## SnY₃Ge₃ (space group Cmcm, no. 63)
PET-MAD-S 1.6 (machine-learned potential) results
transverse acoustic velocity vT in polycrystalline form: 2.644 km/s
ΘD (elastic): 305.5 K

## Sn₈Nb₃Ta (space group P422, no. 89)
PET-OMat-S (machine-learned potential) results
transverse acoustic velocity vT in polycrystalline form: 2.431 km/s
ΘD (elastic): 283.3 K

## Ga₅Al₃Co₄ (space group P4̄3m, no. 215)
PET-OMat-S (machine-learned potential) results
transverse acoustic velocity vT in polycrystalline form: 2.449 km/s
ΘD (elastic): 331.6 K

## Sn₂Ge₆SeS₃Te₄ (space group Pm, no. 6)
PET-OMat-S (machine-learned potential) results
transverse acoustic velocity vT in polycrystalline form: 1.766 km/s
ΘD (elastic): 196.9 K

## Zn₈HgCdSe₆Te₄ (space group C2, no. 5)
SevenNet-0 (machine-learned potential) results
transverse acoustic velocity vT in polycrystalline form: 1.690 km/s
ΘD (elastic): 188.2 K

## Pt₃Ni₅Si₄ (space group I4̄2m, no. 121)
r²SCAN results
transverse acoustic velocity vT in polycrystalline form: 2.224 km/s
ΘD (elastic): 314.6 K

## Hg₂Ag₃CuSi₂S₈ (space group P1, no. 1)
PET-OMat-S (machine-learned potential) results
transverse acoustic velocity vT in polycrystalline form: 1.898 km/s
ΘD (elastic): 226.5 K

## Pd5Ni (space group R32)
GGA-PBEsol results
transverse acoustic velocity vT in polycrystalline form: 2.186 km/s
ΘD (elastic): 304.2 K

## Pb₂BaBr₃I₃ (space group P6̄, no. 174)
r²SCAN results
transverse acoustic velocity vT in polycrystalline form: 1.421 km/s
ΘD (elastic): 146.0 K

## Ru₃FeCa₂Si₂P₂ (space group C2, no. 5)
PET-OMat-S (machine-learned potential) results
transverse acoustic velocity vT in polycrystalline form: 3.627 km/s
ΘD (elastic): 472.9 K

## MnZrGe₂ (space group P4/nmm, no. 129)
GGA-PBEsol results
transverse acoustic velocity vT in polycrystalline form: 3.373 km/s
ΘD (elastic): 440.9 K

## Cs2Pb2STe2 (space group C2/m)
GGA-PBEsol results
transverse acoustic velocity vT in polycrystalline form: 0.831 km/s
ΘD (elastic): 79.93 K

## Sn₄Mo₃ReW₄ (space group Amm2, no. 38)
SevenNet-l3i5 (machine-learned potential) results
transverse acoustic velocity vT in polycrystalline form: 1.777 km/s
ΘD (elastic): 222.2 K

## AlInAuCuTe₄ (space group I4̄, no. 82)
PET-OMat-S (machine-learned potential) results
transverse acoustic velocity vT in polycrystalline form: 1.687 km/s
ΘD (elastic): 179.2 K

## Cu₂B₂S₂TeSe (space group C2, no. 5)
PET-OMat-S (machine-learned potential) results
transverse acoustic velocity vT in polycrystalline form: 2.932 km/s
ΘD (elastic): 380.9 K

## Zn₄HgTe₅ (space group Imm2, no. 44)
GGA-PBEsol results
transverse acoustic velocity vT in polycrystalline form: 1.858 km/s
ΘD (elastic): 201.0 K